Calculations on substitutional F at the O site in low-density amorphous InGaZnO4 (ρ = 5.53 g/cm³) (original O-site coordination: 1 Ga + 3 In at 1.87, 2.11, 2.24 and 2.42 Å, respectively) with hybrid DFT (HSE06) (remark: a learned potential made the glass; not checked against measurements; one site in one model; includes a lasting rearrangement of the glass) yield an E_c − ε(+/−) of -0.94 eV.
With DFT (r2SCAN), we obtain for an interstitial O2 molecule in amorphous Ga2O3 (at a site beside a void where it rests at charge 0 as a triplet O2 molecule, with O bonded to no metal, and O bonded to no metal) (remark: a learned potential made the glass; not checked against measurements, and a related check on crystals missed; one site in one model) an E_c − ε(0/2−) of 0.93 eV, an E_c − ε(0/−) of 0.96 eV and an E_c − ε(−/2−) of 0.91 eV.
With HISS, we obtain for interstitial O in amorphous In-Ga-Zn-O with an In:Ga:Zn atomic ratio of 3:1:1 (peroxide-type site, coordination in charge state 0: O_a (Ga 1.89 Å, In 2.23 Å), O_b (Zn 2.03 Å, In 2.24 Å)) (remark: a learned potential made the glass; not checked against measurements, and a related check on crystals missed; a single hole may be bound too weakly; one site in one model) an E_c − ε(0/−) of 0.03 eV, an E_c − ε(−/2−) of 1.46 eV, an ε(0/−) − E_v of 3.20 eV and an ε(−/2−) − E_v of 1.77 eV.
With DD-PBE0, we obtain for the N_O defect in a-In-Ga-Zn-O with a cation ratio of In:Ga:Zn = 10:1:1 (at an O site with original In–O bond lengths of 2.15, 2.15, 2.21 and 2.21 Å) (remark: a learned potential made the glass; not checked against measurements, and a related check on crystals missed; a single hole may be bound too weakly; one site in one model) an E_c − ε(+/0) of 1.25 eV, an E_c − ε(0/−) of 1.35 eV, an ε(+/0) − E_v of 1.52 eV and an ε(0/−) − E_v of 1.41 eV.